Simulation summary

* amorphous InGaZnO4 of low density (5.24 g/cm³), O atom (bonded to 3 In; 3.32 Å from the defect) at interstitial H (charge +1; as a hydroxyl; nearest metals Ga at 2.5 Å, Zn at 2.7 Å, In at 2.9 Å, Ga at 3.0 Å and In at 3.0 Å): LAK on r2SCAN geometries (remark: such values missed their lab check; a learned potential made the glass) ¹⁷O quadrupolar coupling constant C_Q 4.98 MHz
* α-cristobalite SiO2(101) slab with single (Q3) silanols at a coverage of 4.9 nm⁻², surface O atom (bonded to Si, and to Zr of the adsorbate; 0.1 Å above the adsorbate-free surface's top heavy atom) beside reacted Zr(NEt2)4 (turned into C16H42N4Zr (with H2 from the slab, on O)), surface coverage 0.61 nm⁻²: r2SCAN+rVV10 (remark: other products may be lower) bond distance R(O–Si) 1.60 angstrom, O–Zr bond length to the adsorbate 2.04 angstrom
* adsorbed CHCHC on β-phase Mo2N(001) with a mixed Mo–N termination: optB88-vdW//rev-vdW-DF2 (remark: the same calculation in rev-vdW-DF2 missed its lab check) E_form using CH4 gas and H2 gas as references 3.37 eV
* the reaction IrCp(CO)2* + O* → Ir(CO)2* + cyclo[CH(O)CHCHCHCH]* on Ir(111): rev-vdW-DF2 (remark: the saddle is only one stage's, and another may be higher; DFT didn't follow the whole path) Ir-C bond length in the transition state (breaking bond) 2.52 angstrom, r(C···O) of the newly forming bond in the transition structure 1.44 angstrom, ν_imag of the transition state (magnitude, slab frozen) 166 cm⁻¹, transition-state net Bader charge of the adsorbate -0.38 e, ZPE correction to the forward barrier 0.02 eV
* CHCHCHCH adsorbate on Mo(110): rev-vdW-DF2 (remark: this method missed its lab check) E_form using CH4 gas and H2 gas as references 2.23 eV
* hydroxylated m-ZrO2(-111) with 4.5 bridging OH/nm², reaction MoCl5 → MoCl4* + Cl* at a full inhibitor layer of aniline (bound by aniline + OH* → C6H6N* + H2O; 2.3 per nm²), less one molecule per cell,, surface cell area 1.33 nm², p = 10 Pa: transition-state theory on optB88-vdW//r2SCAN+rVV10 (remark: not checked against measurements; with estimated vibrations) log10 k_fwd (k_fwd in s⁻¹, adsorbed reactant) at 400 °C 9.5
* dangling bond of As3≡Ga• type near the In0.5Ga0.5As(110)/Al2O3 interface, depth 0.8 Å in In0.5Ga0.5As, interface 2 = lower (110) In0.5Ga0.5As face meeting Al2O3: TASK (remark: one site in one model; the same calculation in HSE06 failed its lab check on Si and SiC) Hubbard U of the defect level, U_eff, with q = 0 as the middle charge state 0.20 eV
* otherwise adsorbate-free GaN(10-10) surface, reaction C2H5* → H* + C2H4(g) (β-hydride elimination; the group's β H atom goes to a surface Ga atom that is two bonds from its site) at two bonded surface atoms (Ga-C2H5 and N-H), 1.32 nm² surface cell: ωB97M-V//r2SCAN+rVV10 (remark: not checked against measurements) activation energy Ea 1.64 eV, reverse reaction barrier relative to the adsorbed product state 0.36 eV, overall reaction barrier, maximum energy rise from any state to a subsequent state, including product desorption 2.25 eV
* H2S on mono-H-terminated Si(100)-(2×1), both dimer atoms carrying one H each, molecular adsorbate, areal density 0.85 nm⁻²: r2SCAN+rVV10 deformation energy of the substrate 0.01 eV, adsorbate distortion energy 0.00 eV, interaction energy between the deformed adsorbate and the deformed surface -0.20 eV, adsorption energy contribution from nonlocal vdW correlation -0.13 eV, change in vibrational zero-point energy (ZPE) due to adsorption 0.04 eV, highest adsorbate harmonic frequency 2694 cm⁻¹
* initially bare wurtzite ZnO(10-10) after O → 2 F substitution of 3.0 O per nm², 1.34 nm² surface cell: r2SCAN+rVV10 (remark: from a provisional projection) ⟨ICOHP⟩ of intact Zn–O back bonds, before modification, surface Zn sites taking up 1 added F -2.12 eV, mean ICOHP of the intact Zn–O back bonds after modification, for surface Zn bonded to 1 added F -2.15 eV
* the reaction SiBr3CH3* → SiBr2CH3* + Br* on W(110): optB88-vdW//rev-vdW-DF2 (remark: the same calculation in rev-vdW-DF2 missed its lab check) energy barrier for the surface reaction from the adsorbed initial state 0.07 eV, TS energy vs. gas-phase reactant -0.88 eV
* substitutional Ta on the B site (Ta_B) in freestanding monolayer h-BN: HSE06 hybrid DFT (remark: the conduction band edge is a weakly bound state; such values missed their lab check) trap depth Ec − Et (+2/+1) 7.02 eV, trap depth Ec − Et (+1/0) 3.27 eV, trap depth Ec − Et (0/-1) 0.59 eV
* an adlayer of acac on Ru/Si-terminated CsCl-type RuSi(110), 1.7 nm² cell, acac: acetylacetonate: rev-vdW-DF2 eΦ at an adsorbate coverage of 0.6 per nm² 4.46 eV, average net Bader charge on each adsorbate at 0.6 nm^-2 -0.94 e, eΦ at an adsorbate coverage of 1.2 per nm² 3.99 eV, average net Bader charge on each adsorbate at 1.2 nm^-2 -0.98 e, eΦ at an adsorbate coverage of 1.8 per nm² 4.07 eV, average net Bader charge on each adsorbate at 1.8 nm^-2 -1.40 e
* zincblende GeSi, Au substituting for Si (Au_Si), ordered approximant, net defect charge -1 e: r2SCAN meta-GGA (remark: rough, as its electronic state depends on the k-points) radial distance R of the 3 nearest Ge atoms from Au 2.45 angstrom, Au–Ge distance (4th nearest Ge atom) 2.47 angstrom
* reaction BC* → B* + C* on Al/Rh-terminated RhAl(110): rev-vdW-DF2 (remark: this method missed its lab check) energy barrier for the surface reaction from the adsorbed initial state 1.48 eV
* the aqueous cleavage of the Si-O bond of Si(OSi(OH)3)2(OH)-OSi(OH)3 (a cluster model of SiO2) by water, 3 further explicit waters, in pure water, associative path: LC-ωPBE-D3(BJ)/SMD//B3LYP-D4 (remark: this method missed its lab check) Gibbs free energy of the reactant complex relative to the separated reactants at 25 °C 0.5 kJ mol⁻¹, ΔGIM relative to the sum of the isolated reactants (adduct intermediate, T = 25 °C) 70.7 kJ mol⁻¹, ΔG_TS2 (Si-O breaking + H transfer, T = 25 °C, relative to the free reactants) 81.4 kJ mol⁻¹, G_rel of the product complex (25 °C, reference: infinitely separated reactants) 24.3 kJ mol⁻¹
* gas-phase reaction Zn(SH)2 → Zn(SH) + SH: CCSD(T)//PBE0-D3(BJ) (remark: not checked against measurements) reaction enthalpy for bond cleavage at 298 K 356.4 kJ mol⁻¹
* gas-phase dissociation CuCl(NCMe) → Cu(NCMe) + Cl, NCMe: acetonitrile: r2SCAN-D4//ωB97X-D3(BJ) (remark: not checked against measurements) BDE(0 K) 5.18 eV
* SiH2Cl adsorbate on Ni(111): rev-vdW-DF2 shortest adsorbate-to-substrate Si–Ni bond distance 2.18 angstrom, shortest adsorbate-to-substrate H–Ni bond distance 1.55 angstrom, d(Si–H) in the adsorbate 1.79 angstrom, d(Si–Cl) in the adsorbate 2.05 angstrom
* gaseous VH4⁺, triplet, rearranged, cation of: vanadium tetrahydride: PBE0-D3(BJ)//ωB97X-D3(BJ) (remark: the singlet is spin-contaminated, so the true gap may differ much) electronic energy difference (singlet minus triplet) 0.37 eV
* polar orthorhombic (Pca21) HfO2 with Sc on 3.12% of the cation sites and F on 1.56% of the anion sites, fully relaxed Hf31ScO63F supercell, one special quasi-random structure: r2SCAN+rVV10 ρ 10.352 g cm⁻³, effective polar-mode frequency 312 cm⁻¹
* one-monolayer-thick NbOI2 nanosheet adopting the NbOI2 structure type, with -2% biaxial strain applied, after relaxing an initially polar structure: HSE06 on r2SCAN+rVV10 geometries (remark: not checked against measurements; it has no polar well) E_VBM(Γ) − E_vac (top side) -5.736 eV, E_CBM(Y) − E_vac (top side) -4.221 eV
* amorphous In-Ga-Zn-O (In:Ga:Zn = 2:1:2), In atom (bonded to 6 O; 3.49 Å from the defect) at an O vacancy (charge +2; the missing O was bonded to 1 Ga and 3 Zn; nearest metals Ga at 2.1 Å, Zn at 2.2 Å, Zn at 2.3 Å, Zn at 2.7 Å and Zn at 3.2 Å): LAK on r2SCAN geometries (remark: such values missed their lab check, which had only other elements; a learned potential made the glass; includes a lasting rearrangement of the glass) ¹¹⁵In C_Q 152 MHz
* unsupported (100) slab of rutile TiO2 (space group P42/mnm) containing 6 cation layers, clean surface: r2SCAN on r2SCAN+rVV10 geometries (remark: not checked against measurements) specific surface energy (mean of both faces) 0.92 J/m^2, size of the vacuum-level shift from one face to the other 0.00 eV
* amorphous In-Ga-Zn-O (In:Ga:Zn = 1:3:6), Zn atom (bonded to 4 O; 3.97 Å from the defect) at interstitial H (charge -1; as H on metal; nearest metals Ga at 1.6 Å, Zn at 2.1 Å, In at 2.7 Å, Zn at 3.2 Å and Ga at 3.3 Å): LAK on r2SCAN geometries (remark: such values missed their lab check; a learned potential made the glass; usually not the lowest form at this charge; includes a lasting rearrangement of the glass) electric quadrupole interaction constant C_Q(⁶⁷Zn) -15.2 MHz
* CH3CH on Si-terminated HfSi(210) (b < c < a setting): rev-vdW-DF2 sum of net atomic Bader charges over the adsorbate -1.18 e, adsorption-induced work function shift Δφ for a surface area of 1.07 nm² per adsorbate -0.41 eV, largest harmonic frequency of the adsorbed species 3004 cm⁻¹
* 4H-SiC, Ni substituting for Si (Ni_Si), 4H polytype, charge -1, spin 3/2, on the hexagonal site of Si, about C3v symmetry, nucleus: Si with 4 C at 1.85 to 1.90 Å, 3.08 Å from the atom with the most spin, mean of 3 alike: HSE06 hybrid DFT (remark: the isotropic part lacks core polarization) isotropic hyperfine constant a(²⁹Si) -0.38 MHz, anisotropic ²⁹Si hyperfine constant b (A∥ = a + 2b) -0.53 MHz
* gaseous Zr(MeCp)2Me(OMe), name: methoxo(methyl)bis(methylcyclopentadienyl)zirconium: ωB97M-V//ωB97X-D3(BJ) (remark: the ion is at best metastable) Zr 4d AO contribution to the excess-electron MO (optimized anion) 64 %, C 2p AO contribution to the excess-electron MO (optimized anion) 25 %, fraction of the excess-electron orbital not spanned by the occupied free-atom shells at the anion equilibrium geometry 5 %, root-mean-square radius of the excess electron's orbital at the optimized anion geometry 2.0 angstrom
* amorphous In-Ga-Zn-O (In:Ga:Zn = 3:1:2), In atom (bonded to 5 O and 1 H; to 6 O without the defect; 2.20 Å from the defect) at an O vacancy holding one H (charge +1; as H on metal; the missing O was bonded to 3 In; nearest metals In at 2.0 Å, In at 2.0 Å, In at 2.2 Å, Ga at 3.5 Å and Zn at 3.7 Å): r2SCAN meta-GGA (remark: such values missed their lab check, which had only other elements; a learned potential made the glass) ¹¹⁵In C_Q -219 MHz, quadrupolar asymmetry parameter ηQ 0.76
* Sb in place of one Si atom 2.5 Å below the Ni/Si-terminated NiSi(111) surface, axes b < a < c: rev-vdW-DF2 signed vertical distance of Sb above the clean slab's top atoms -2.31 angstrom, Δr(Sb) relative to the lattice site 0.17 angstrom, r(Sb–nearest Ni) 2.43 angstrom, r(Sb–nearest Si) 2.83 angstrom, Bader charge on Sb 0.42 e, maximum relaxation distance of any host atom 0.37 angstrom
* interstitial H at the metastable form of the coincidence interface of Al-terminated θ-CuAl2(001) with Ta-terminated WC-type TaN(0001), solute coverage 1 atom per 1.08 nm², 3:15 coincidence cell, 15° rotation, TaN strained 0.1% and -3.7%: r2SCAN meta-GGA (remark: not checked against measurements; an idealized interface, with no sites tried inside the TaN; the clean interface may be only metastable; the fracture surfaces are metastable; the host has moments that may be an artifact; the conductor would break within itself first) surface segregation energy of an interstitial solute from bulk CuAl2 onto the TaN fracture surface (< 0 when bound) -1.81 eV
* gas-phase dissociative ionization e⁻ + Si(NMe2)2(OMe) → Si(NMe2)2⁺ + OCH3 + 2 e⁻: B2GP-PLYP-D3(BJ)//ωB97X-D3(BJ) (remark: not checked against measurements) thermochemical threshold Eth(0 K) 10.31 eV